According to r²SCAN+rVV10, alpha-germanium selenide ((001) biaxial strain, ε = -3%) has a maximum distance from Se to its first-shell neighbors of 2.563 Å and a (001) out-of-plane strain of 3.904 %.
At the r²SCAN+D3(BJ) level, AsSe2 in C2/m (at 2 GPa) shows a maximum distance from Se to its first-shell neighbors of 2.680 Å and a relative volume change of -6.738 %.
At the r2SCAN meta-GGA level, Sn4Se3Te in Cmmm (-1.2% biaxial strain in the (010) plane) shows a maximum distance from Se to its first-shell neighbors of 3.060 Å and a (010) out-of-plane strain of 0.164 %.
At the r²SCAN+D3(BJ) level, TiSn2S2Te2Se2 in C2/m ((100) biaxial strain, ε = -3%) shows a maximum distance from Se to its first-shell neighbors of 2.714 Å and a (100) out-of-plane strain of 3.214 %.
According to HSE06 hybrid DFT, wurtz-stannite MgCu2SiSe4 (uniaxially strained by +0.5% along [010]) has a maximum distance from Se to its first-shell neighbors of 2.612 Å.
At the r²SCAN+D3(BJ) level, Zr3SnSe6Te2 in P1 (pressure: 1 GPa) shows a maximum distance from Se to its first-shell neighbors of 2.848 Å and a relative volume change of -3.391 %.
According to HSE06+D3, the hafnium platinum selenide Hf3PtSe8 in P1 ((001) biaxial strain, ε = -2%) has a maximum distance from Se to its first-shell neighbors of 2.714 Å and a (001) out-of-plane strain of 1.265 %.
At the HSE06+D3 level, the indium gallium selenide In5GaSe6 in Cm ((001) biaxial strain, ε = +1%) shows a maximum distance from Se to its first-shell neighbors of 2.667 Å and a (001) out-of-plane strain of -0.743 %.
At the HSE06 hybrid DFT level, BaNa2GeSSe3 in Cm (+2% biaxial strain in the (001) plane) shows a maximum distance from Se to its first-shell neighbors of 2.372 Å and a (001) out-of-plane strain of -1.972 %.
According to r²SCAN+rVV10, ordered MoS0.5Se1.5 in Cm (pressure: 1.5 GPa) has a maximum distance from Se to its first-shell neighbors of 2.633 Å and a relative volume change of -4.130 %.
At the HSE06+D3 level, the zirconium tin platinum selenide ZrSn2PtSe8 in P2/m (pressure: 2 GPa) shows a maximum distance from Se to its first-shell neighbors of 2.698 Å and a relative volume change of -7.280 %.
At the r²SCAN+D3(BJ) level, NbMoWSSe5 in Cm (+1.2% biaxial strain in the (001) plane) shows a maximum distance from Se to its first-shell neighbors of 2.603 Å and a (001) out-of-plane strain of -0.528 %.
At the r2SCAN meta-GGA level, Ag3PSe4 in Pmn21 ((001) biaxial strain, ε = +1.5%) shows a maximum distance from Se to its first-shell neighbors of 2.247 Å and a (001) out-of-plane strain of -1.350 %.
At the HSE06 hybrid DFT level, K2Cd2STeSe in Cm ((001) biaxial strain, ε = +1.5%) shows a maximum distance from Se to its first-shell neighbors of 2.745 Å and a (001) out-of-plane strain of -1.256 %.
According to r²SCAN+rVV10, ordered VS0.5Se1.5 in Pmn21 ((001) biaxial strain, ε = -1.5%) has a maximum distance from Se to its first-shell neighbors of 2.554 Å and a (001) out-of-plane strain of 1.249 %.
According to r2SCAN meta-GGA, Al2Se3 in Pna21 (+0.8% uniaxial strain along [100]) has a maximum distance from Se to its first-shell neighbors of 3.244 Å and an average transverse strain of -0.175 %.